Calculated properties

Compound; Space group; Theory; Remark; Static dielectric constant; experimental value
NaCuAgPS4; I-4, No. 82; PBEsol; -; 9.9; -
Rb2SnBr2Cl4; I4/mmm, No. 139; r²SCAN+D3(BJ)-ATM; -; 6.6; -
Zn2HgS3; Cmc21, No. 36; PBEsol; doubtful; 11.6; -
Al2SiGeO6; P31m, No. 157; PBEsol; -; 7.7; -
SnSi7C8; Pmm2, No. 25; PBEsol; doubtful; 11.0; -
AgBS2; R3c, No. 161; PBEsol; -; 7.4; -
cadmium metastannate; R3c, No. 161; PBEsol; doubtful; 15.8; -
CaCu2O4; Pmna; PBEsol; doubtful; 11.3; -
ScSiGeTaO8; I-4m2; PBEsol; -; 15.4; -
BaAlGaSe4; Ama2, No. 40; PBEsol; -; 9.5; -
CdBe2HgTe4; I-42m, No. 121; PBEsol; doubtful; 12.8; -
CdZn3STe3; Amm2, No. 38; PBEsol; doubtful; 11.6; -
SrSiAs2; I-42d, No. 122; PBEsol; doubtful; 19.1; -
ScInSi2O7; C2, No. 5; PBEsol; -; 9.8; -
Ga5P4As; I-4m2, No. 119; PBEsol; -; 13.2; -
Mg4SeSTe2; I-4, No. 82; PBEsol; -; 7.7; -
InGa5P6; Pmm2, No. 25; PBEsol; -; 13.0; -
cubic aluminum antimonide; -; SOGGA11; doubtful; 14.0; static permittivity = 11 (zincblende)
Ga2AlP3; I-4m2; PBEsol; -; 11.9; -
CsLiCdO2; C2/m, No. 12; PBEsol; -; 11.4; -
K2HfHF5; Amm2, No. 38; PBEsol; -; 7.8; -
Sc2ZnO4; Fd-3m; r²SCAN+D3(BJ); -; 15.1; -
AlIn2B3P3Sb3; P31m, No. 157; PBEsol; doubtful; 12.9; -
YLuF6; Fm-3m; PBEsol; -; 6.3; -
Na3LiS4; C222, No. 21; PBEsol; -; 5.6; -
Sn5GeSi6N16; P1, No. 1; r²SCAN; -; 10.8; -
Sc2VAsO8; I-4m2; PBEsol; -; 15.2; -
La4N2SSe2; C2/m; PBEsol; doubtful; 22.1; -
La2YScO6; R3; PBEsol; -; 21.5; -
PbSbO2Cl; Cmcm, No. 63; PBEsol; -; 26.4; -
CsKMgSnS4; I222, No. 23; PBEsol; -; 9.5; -
Al2MoO6; P42/mnm; PBEsol; doubtful; 24.0; -